Calculated properties

YNi4P2 in P42/mnm, (001) surface, 8.9 Å film | DFT (r2SCAN) | mean distance to the nearest neighbour 2.314 Å | distance between the film's outermost nuclei 7.352 Å | shortest distance between two atoms 2.180 Å
HfCuGeSi in P4/nmm, neutral missing germanium atom, 32 atoms per supercell | DFT-PBEsol | density of states within about 0.4 eV of the Fermi level 0.379 states/eV per atom
Ga2BAs3 in I-4m2, neutral Ga-on-As antisite (next to 4 Ga), 54-atom cell, from the pure elements | SCAN (remark: doubtful: it includes the strain energy of another functional's geometry) | formation energy 1.68 eV
Al4PAsSb2 in I-4, neutral missing aluminum atom, pure-element reservoirs, 40-atom supercell | DFT-PBEsol | formation energy 3.24 eV
In4Al3As6Sb in Cm | hybrid DFT (HSE06) | computed widest gap near the Fermi level 0.837 eV | computed gap between filled and empty levels 0.837 eV
AgC2S2O6F6 in P-1, 2D sheet, 1L nanosheet | DFT (LDA) | work function 7.13 eV
(100) Cu5Sn surface in Cmmm, 3.8 Å slab | r²SCAN+SOC | work function 4.31 eV
NbW2Cu2Al4 in C2/m | SG4 | volume 14.5 Å³ per atom
TaMoWReSe8 in Pmm2 | PBEsol+SOC | density of states within about 0.4 eV of the Fermi level 0.414 states/eV per atom
Pt2Au2Mg3Ag in R-3m | WC (remark: doubtful: it includes the strain energy of another functional's geometry) | energy of mixing from PtAuAg2 and PtAuMg2 in the R-3m structure -39.78 meV/atom
BaAgIn6 in P4/mmm, Pt substituting for Ag, 1 in 4 | DFT (r2SCAN) (remark: doubtful) | substitution energy -1.27 eV
Y2Sb in Pnma | DFT (r2SCAN) | density of states within about 0.4 eV of the Fermi level 0.953 states/eV per atom
CaBiO2I in I4mm, (100) surface, 9.9 Å film | HISS+SOC (remark: doubtful: it includes the strain energy of another functional's geometry) | surface energy 0.73 J/m²
half-Heusler NbCoGe | HISS (remark: doubtful) | hole mass (harmonic mean over directions) 0.632 m_e
TiWAl6 in C2/m | DFT-PBEsol | density of states within about 0.4 eV of the Fermi level 0.307 states/eV per atom
LiYMo3O8 in P3m1, neutral missing oxygen atom (next to 1 Li), pure-element reservoirs, 26-atom supercell | SCAN (remark: doubtful: it includes the strain energy of another functional's geometry) | formation energy 5.74 eV
DyIr2Si2 in I4/mmm | DFT (r2SCAN) | magnetic moment 0.95 μB per atom
Ga2PSb in Pmc21 | DFT (LDA) | volume 23.6 Å³ per atom
NbCuIn2 in P4/mmm, titanium replacing niobium, 1 out of 8 | DFT (r2SCAN) | density of states within about 0.4 eV of the Fermi level 0.282 states/eV per atom
(100) Pd2TeSe2S surface in P21, 6.1 Å slab | DFT-PBEsol | surface energy 0.42 J/m²
matlockite-type BaFI in P4/nmm, neutral missing iodine atom, pure-element reservoirs, 24-atom supercell | vdW-DF2 (remark: doubtful: it includes the strain energy of another functional's geometry) | formation energy 4.92 eV
MgCd3Se2Te2 in P3m1, arsenic replacing selenium (site 1 of 4), 1 out of 12 | MACE-MPA-0+D3(BJ) (machine-learned potential) | substitution energy 1.30 eV
W2MoCo3 in Pmm2 | PET-OMat-S (machine-learned potential) | shear modulus (Hill average) 75.06 GPa | Young's modulus (Hill average) 204.7 GPa | Poisson's ratio (Hill average) 0.363 | longitudinal speed of sound in a polycrystal 5.114 km/s | transverse speed of sound in a polycrystal 2.369 km/s | elastic Debye temperature 335.7 K
Rh4Ag5 in I4/mmm | DFT (r2SCAN) | density 11.25 g/cm³ | mean distance to the nearest neighbour 2.757 Å | lattice constant a 8.344 Å | lattice constant c 4.033 Å | mean distance from Ag to its 12 nearest neighbours 2.808 Å
LuScHfO5 in Cmc21, chlorine replacing oxygen (site 2 of 5), 1 out of 20 | DSH | computed widest gap near the Fermi level 3.273 eV | computed gap between filled and empty levels 2.556 eV | net spin moment of the cell 1 μB | largest spin moment on one atom 0.050 μB
Nb2VO6 in P42/mnm, neutral missing oxygen atom (site 2 of 2), pure-element reservoirs, 36-atom supercell | hybrid DFT (HSE06) (remark: not the ground state; doubtful: it includes the strain energy of another functional's geometry) | formation energy 6.13 eV
CuSeO4 in P-1, hydrogen replacing oxygen (site 2 of 4), 1 out of 24 | hybrid DFT (HSE06) | computed widest gap near the Fermi level 2.891 eV | computed gap between filled and empty levels 2.891 eV | net spin moment of the cell 5 μB | largest spin moment on one atom 0.782 μB
Hf5ZrN5 in C2/m, neutral O interstitial, 44-atom cell | hybrid DFT (HSE06) | density of states within about 0.4 eV of the Fermi level 0.280 states/eV per atom
Ga5AlN5As in P3, neutral missing nitrogen atom (site 3 of 3), pure-element reservoirs, 36-atom supercell | rMS-RPBEl (remark: doubtful: the cell isn't fully relaxed) | formation energy 2.42 eV
(001) Mg5In6Al surface in Immm, 20.4 Å slab | hybrid DFT (HSE06) (remark: doubtful: it includes the strain energy of another functional's geometry) | surface energy 0.61 J/m²
RhPoBr in C2/m | optB88-vdW | hole mass (harmonic mean over directions) 0.763 m_e | shear modulus (Hill average) 16.44 GPa | Young's modulus (Hill average) 42.32 GPa | Poisson's ratio (Hill average) 0.287
MgAuCuO4 in Imma | hybrid DFT (HSE06) (remark: doubtful) | computed widest gap near the Fermi level 1.434 eV